Calculated properties

When a (110)-oriented tetragonal WTaGe₂Si₂ surface (space group No. 123) (6.9 Å film) is calculated with r2SCAN meta-GGA, the work function is 4.30 eV.

When the (010) surface of Pd4Au3Sn2 (space group C2/m) (4.1 Å film) is calculated with HSE06 hybrid DFT, the work function is 4.80 eV.